Simulation summary

V5Ru2Fe in I4/mmm, +2% uniaxial strain along [001]
functional: DFT (PBEsol)
electronic density of states near the Fermi level (within about 0.2 eV): 0.867 states/eV per atom
strain energy E$_s$: 5.361 meV per atom
uniaxial stress (tension positive): 6.988 GPa

Co$_3$Ag$_2$Cu$_2$ in I4mm
functional: v2-sregTM
electronic density of states near the Fermi level (within about 0.2 eV): 0.542 states/eV per atom
spin polarisation of the electronic states near the Fermi level: -52.49 %
highest spin magnetic moment among all atomic sites: 1.846 μB

Pd2PtFe5 in Cmmm
functional: r2SCAN meta-GGA
electronic density of states near the Fermi level (within about 0.2 eV): 0.683 states/eV per atom
spin polarisation of the electronic states near the Fermi level: -63.57 %
highest spin magnetic moment among all atomic sites: 3.144 μB

Y3VO6 in R3
functional: DFT (PBEsol)
electronic density of states near the Fermi level (within about 0.2 eV): 0.667 states/eV per atom
spin polarisation of the electronic states near the Fermi level: 100 %
highest spin magnetic moment among all atomic sites: 1.567 μB

MnIr$_2$Ge in Fm$\bar{3}$m
functional: DFT (PBEsol)
electronic density of states near the Fermi level (within about 0.2 eV): 0.584 states/eV per atom
Fermi velocity averaged over the Fermi surface: 3.303 10⁵ m/s
spin polarisation of the electronic states near the Fermi level: 13.64 %
highest spin magnetic moment among all atomic sites: 3.508 μB

Hf3Zn5 in Pmmm
functional: DFT-LDA
electronic density of states near the Fermi level (within about 0.2 eV): 0.622 states/eV per atom

FeIrPt6 in I4/mmm
functional: r²SCAN+SOC
electronic density of states near the Fermi level (within about 0.2 eV): 0.767 states/eV per atom
highest spin magnetic moment among all atomic sites: 3.444 μB
magnitude of the largest atomic orbital magnetic moment: 0.059 μB

In$_2$S$_2$Te in R3m, -2.25% uniaxial strain along [0001]
functional: r²SCAN+D4
electronic density of states near the Fermi level (within about 0.2 eV): 0.222 states/eV per atom